Formula; Case; Functional; Remark; Result
the reaction Ru(Me-amd)2(CO)2* → Ru(Me-amd)2(CO)* + CO* on Ru(0001) precovered with 13.2 Al per nm²; 1.59 nm² cell, Me-amd: N,N'-dimethylacetamidinate; harmonic transition-state theory on RPBE//rev-vdW-DF2; "the surface itself rearranges; the search may have missed a lower arrangement of the layer; may be too fast, as any rise to the separated fragments isn't counted"; log10 of the reaction probability per collision from the gas (300 °C) -39.2
α-cristobalite SiO2(101) slab terminated by 4.9 single Si–OH groups per nm² of surface; etch step (*O)3SiBr + HCl(g) → (*O)2SiBrCl + *OH (HCl breaking the Si-O back bond), 1.63 nm² surface cell; HSE06-D3(BJ)//r2SCAN+rVV10; r2SCAN+rVV10 missed its lab check on barriers; activation barrier (from the adsorbed state) 1.84 eV
amorphous In-Zn oxide (In:Zn = 5:1); "In atom (bonded to 5 O and 1 H; to 6 O without the defect; 2.29 Å from the defect) at an O vacancy holding two H (charge +2; as one H on metal and a hydroxyl; the missing O was bonded to 3 In; nearest metals In at 2.0 Å, In at 2.3 Å, In at 2.7 Å, Zn at 2.8 Å and In at 3.5 Å)"; r²SCAN; "not checked against measurements; a learned potential made the glass; without the cell's charged background, about 0.2 eV higher per unit of positive charge; with the core hole its sign may differ"; "initial-state In 1s binding-energy shift (relative to its element's mean in the defect-free film) 0.34 eV; initial-state In 1s binding-energy shift (relative to the same atom without the defect) 0.89 eV"
(110) face of bare tantalum; ordered monolayer of the sulfonic acid C12H26O3S (R-SO3H → RSO3* + ½ H2, R = dodecyl); rev-vdW-DF2; "not checked against measurements; a small difference, which magnifies errors"; "reaction energy per added molecule (on going from 3.72 to 4.35 per nm², negative if favourable) -2.9 eV; reaction energy per added molecule (on going from 4.35 to 5.21 per nm², negative if favourable) -3.0 eV"